Simulation summary

When YIn₂AlN₄ (space group Pmm2) is calculated with r²SCAN, the volume is 12.2 Å³ per atom.